- N on O's site near the interface of amorphous Al2O3 on amorphous InGa3Zn2O8, 1.1 Å into the amorphous InGa3Zn2O8 from interface 1, at a site bonded to 2 Ga + 1 In: HSE06 (remark: one site in one model; shallow levels aren't counted; includes a wider rearrangement of the stack; a more oxidized form may be more stable; its depth differs with its charge) thermodynamically stable charge state with E_F at the valence band maximum of amorphous InGa3Zn2O8 5 e, stable charge state with the Fermi level at the conduction band minimum of a-InGa3Zn2O8 -1 e
- oxygen-vacancy–nitrogen complex near the interface of an amorphous HfO2 film on amorphous InGa3Zn2O8, 1.4 Å into the a-InGa3Zn2O8 from interface 1: HSE06 (remark: one site in one model; shallow levels aren't counted; the passivant doesn't stay bonded at the defect; the defect moves or rebonds away from this site; a nearby site is lower; a lower state of another sort isn't counted; includes a wider rearrangement of the stack; a more oxidized form may be more stable; its depth differs with its charge) thermodynamically stable charge state with E_F at the valence band maximum of amorphous InGa3Zn2O8 5 e, stable charge state with the Fermi level at the conduction band minimum of a-InGa3Zn2O8 -1 e